Computed values

Q: What does r2SCAN give for Hf₂FePt (P4/mmm, No. 123)?
A: The electric field gradient Vzz at Hf is 3.22 ×10²¹ V/m², the unsigned quadrupole coupling constant (QCC) of Hf is 263 MHz and the highest NQR transition frequency for Hf is 56.3 MHz.

Q: What does r2SCAN give for La₁₃Al₂ (P1̄, No. 2)?
A: The electric field gradient Vzz at Al is -0.91 ×10²¹ V/m², the electric field gradient asymmetry η at the aluminum nucleus is 0.07, the unsigned quadrupole coupling constant (QCC) of Al is 3.23 MHz and the highest NQR transition frequency for Al is 0.968 MHz.

Task: estimate the r2SCAN result for Sc₂HfPt₉ (P4/mmm, No. 123).
Answer: electric field gradient Vzz at Hf -1.41 ×10²¹ V/m²

Task: estimate the r2SCAN result for La₄Mg₃Al (P4/mmm, No. 123).
Answer: electric field gradient Vzz at Al -1.31 ×10²¹ V/m², unsigned quadrupole coupling constant (QCC) of Al 4.65 MHz and highest NQR transition frequency for Al 1.40 MHz

Task: estimate the r2SCAN result for Ba₃PtGa₃ (C2/m, No. 12).
Answer: electric field gradient Vzz at Pt 16.0 ×10²¹ V/m² and electric field gradient asymmetry η at the platinum nucleus 0.60

Q: What does r2SCAN give for Pd₂Au₂Zn₃ (C2/m, No. 12)?
A: The electric field gradient Vzz at Au is 21.0 ×10²¹ V/m² and the electric field gradient asymmetry η at the gold nucleus is 0.03.

Q: What does r2SCAN give for Ca₄PtIn (C2/c, No. 15)?
A: The electric field gradient Vzz at Pt is -29.2 ×10²¹ V/m² and the electric field gradient asymmetry η at the platinum nucleus is 0.02.

Task: estimate the r2SCAN result for U₂PtSi₂ (C2/m, No. 12).
Answer: electric field gradient Vzz at Pt 13.3 ×10²¹ V/m² and electric field gradient asymmetry η at the platinum nucleus 0.10

Q: What does r2SCAN give for SrIrAs2 (Cmcm)?
A: The electric field gradient Vzz at Ir is -11.1 ×10²¹ V/m² and the electric field gradient asymmetry η at the iridium nucleus is 0.52.

Q: What does r2SCAN give for Sr2Pt3AuGe4 (P-4m2)?
A: The electric field gradient Vzz at Au is 7.58 ×10²¹ V/m² and the electric field gradient asymmetry η at the gold nucleus is 0.00.

Q: What does r2SCAN give for PdPtGe2 (Pmc21)?
A: The electric field gradient Vzz at Pt is 5.49 ×10²¹ V/m² and the electric field gradient asymmetry η at the platinum nucleus is 0.31.

Task: estimate the r2SCAN result for MoIrSi (Pnma, No. 62).
Answer: electric field gradient Vzz at Ir -1.29 ×10²¹ V/m² and electric field gradient asymmetry η at the iridium nucleus 0.58

Task: estimate the r2SCAN result for AuGa (I4/mcm).
Answer: electric field gradient Vzz at Au 38.5 ×10²¹ V/m², electric field gradient asymmetry η at the gold nucleus 0.18, unsigned quadrupole coupling constant (QCC) of Au 510 MHz and highest NQR transition frequency for Au 256 MHz

Task: estimate the r2SCAN result for YPdPtSi₂ (P4/nmm, No. 129).
Answer: electric field gradient Vzz at Pt 2.59 ×10²¹ V/m² and electric field gradient asymmetry η at the platinum nucleus 0.00

Task: estimate the r2SCAN result for Zr₃Au₂Ga₄ (C2/m, No. 12).
Answer: electric field gradient Vzz at Au 13.6 ×10²¹ V/m², electric field gradient asymmetry η at the gold nucleus 0.04, unsigned quadrupole coupling constant (QCC) of Au 179 MHz and highest NQR transition frequency for Au 89.6 MHz

Q: What does r²SCAN+rVV10 give for PtCr₂Te₆ (P3̄1m, No. 162)?
A: The electric field gradient Vzz at Pt is 1.58 ×10²¹ V/m² and the electric field gradient asymmetry η at the platinum nucleus is 0.00.

Q: What does r2SCAN give for Mg3Au2Ga3 (Cmcm)?
A: The electric field gradient Vzz at Au is 17.2 ×10²¹ V/m², the electric field gradient asymmetry η at the gold nucleus is 0.34, the unsigned quadrupole coupling constant (QCC) of Au is 227 MHz and the highest NQR transition frequency for Au is 116 MHz.

Q: What does r2SCAN give for PrOs₂B₂ (Fddd, No. 70)?
A: The electric field gradient Vzz at Os is 34.8 ×10²¹ V/m², the electric field gradient asymmetry η at the osmium nucleus is 0.49, the unsigned quadrupole coupling constant (QCC) of Os is 723 MHz and the highest NQR transition frequency for Os is 376 MHz.

Q: What does r2SCAN give for Sr₅IrAg (C2/c, No. 15)?
A: The electric field gradient Vzz at Ir is -3.82 ×10²¹ V/m², the electric field gradient asymmetry η at the iridium nucleus is 0.96, the unsigned quadrupole coupling constant (QCC) of Ir is 75.4 MHz and the highest NQR transition frequency for Ir is 43.1 MHz.

Q: What does r2SCAN give for Mg₈IrPd₂ (Immm, No. 71)?
A: The electric field gradient Vzz at Ir is -13.5 ×10²¹ V/m², the electric field gradient asymmetry η at the iridium nucleus is 0.10, the unsigned quadrupole coupling constant (QCC) of Ir is 266 MHz and the highest NQR transition frequency for Ir is 133 MHz.

Task: estimate the r2SCAN result for SrAg₂Au₄ (I4/mmm, No. 139).
Answer: electric field gradient Vzz at Ag -0.71 ×10²¹ V/m²

Task: estimate the r²SCAN+U result for BiCrIrO6 (P42nm).
Answer: electric field gradient Vzz at Ir -22.5 ×10²¹ V/m², electric field gradient asymmetry η at the iridium nucleus 0.88, unsigned quadrupole coupling constant (QCC) of Ir 444 MHz and highest NQR transition frequency for Ir 249 MHz

Q: What does r2SCAN give for CmIr₂ (Fd3̄m, No. 227)?
A: The electric field gradient Vzz at Ir is -23.1 ×10²¹ V/m², the electric field gradient asymmetry η at the iridium nucleus is 0.00, the unsigned quadrupole coupling constant (QCC) of Ir is 455 MHz and the highest NQR transition frequency for Ir is 228 MHz.

Q: What does r2SCAN give for FeIrPt2 (Cmmm)?
A: The electric field gradient Vzz at Pt is -3.70 ×10²¹ V/m² and the electric field gradient asymmetry η at the platinum nucleus is 0.55.

Q: What does r²SCAN+rVV10 give for OsCl3 (R-3m)?
A: The electric field gradient Vzz at Os is 22.6 ×10²¹ V/m², the electric field gradient asymmetry η at the osmium nucleus is 0.92, the unsigned quadrupole coupling constant (QCC) of Os is 469 MHz and the highest NQR transition frequency for Os is 266 MHz.

Task: estimate the r²SCAN+rVV10 result for BaAu₂SnBi (I4̄m2, No. 119).
Answer: electric field gradient Vzz at Au -15.0 ×10²¹ V/m² and electric field gradient asymmetry η at the gold nucleus 0.02

Task: estimate the r2SCAN result for CsSr2OsO5 (Immm).
Answer: electric field gradient Vzz at Os 22.7 ×10²¹ V/m², electric field gradient asymmetry η at the osmium nucleus 0.45, unsigned quadrupole coupling constant (QCC) of Os 473 MHz and highest NQR transition frequency for Os 244 MHz

Task: estimate the r2SCAN result for La4PtSn8 (Pmm2).
Answer: electric field gradient Vzz at Pt -4.10 ×10²¹ V/m² and electric field gradient asymmetry η at the platinum nucleus 0.48

Q: What does r2SCAN give for YAuZn11 (C2/m)?
A: The electric field gradient Vzz at Au is -6.51 ×10²¹ V/m², the electric field gradient asymmetry η at the gold nucleus is 0.77, the unsigned quadrupole coupling constant (QCC) of Au is 86.1 MHz and the highest NQR transition frequency for Au is 47.1 MHz.

Task: estimate the r2SCAN result for Mg₆IrAg₂ (P3̄m1, No. 164).
Answer: electric field gradient Vzz at Ir -0.72 ×10²¹ V/m², electric field gradient asymmetry η at the iridium nucleus 0.00, unsigned quadrupole coupling constant (QCC) of Ir 14.3 MHz and highest NQR transition frequency for Ir 7.14 MHz

Q: What does r2SCAN give for Co₄RhIr₃ (C2/m, No. 12)?
A: The electric field gradient Vzz at Rh is 1.92 ×10²¹ V/m².

Q: What does r2SCAN give for AgAuZn₂ (P4/mmm, No. 123)?
A: The electric field gradient Vzz at Au is 7.10 ×10²¹ V/m², the electric field gradient asymmetry η at the gold nucleus is 0.00, the unsigned quadrupole coupling constant (QCC) of Au is 93.9 MHz and the highest NQR transition frequency for Au is 46.9 MHz.